Simulation summary

We ran r2SCAN+rVV10 on Ni3Sb4Th3 (space group I-43d) and found that its volume is 22.0 Å³ per atom.
When Li3Bi-type NNa3 is calculated with DFT-r2SCAN, the calculated band gap is 0.47 eV.
We ran DFT-PBE on F4RaTl2 (space group I4/mmm) and found that its density is 6.63 g/cm³ and its cohesive energy is 4.03 eV/atom.
When CsF12Fe3Mn (space group R3m) is calculated with DFT-r2SCAN, the calculated least direct gap is 0.32 eV.
We ran DFT-r2SCAN on Cu2F11Na7 (space group P-1) and found that its density is 3.09 g/cm³, its energy above competing phases is 84 meV/atom and its cohesive energy is 3.81 eV/atom.
When BeFeSi (space group P3212) is calculated with DFT-r2SCAN, the net moment is 0.00 μB per atom.
We ran r2SCAN+U on LiO6OsW (space group P-421m) and found that its density is 8.08 g/cm³ and its energy above competing phases is 14 meV/atom.
We ran DFT-PBE on Ag4SiO4 (space group P42/n) and found that its density is 6.36 g/cm³, its energy above competing phases is 24 meV/atom and its cohesive energy is 3.98 eV/atom.